Simulation summary

According to PBE0, the S_O-Si_Ga associate in beta-Ga2O3 [C2/m, No. 12] (remark: S_O–Si_Ga(+7) may not be converged; S_O–Si_Ga(+5) has rearranged away from the named sites; S_O–Si_Ga(+5) may not be converged; the host may rearrange around S_O–Si_Ga(+5); the host may rearrange around S_O–Si_Ga(+7)) has a transition level ε(7+/5+) measured from the VBM of 0.84 eV.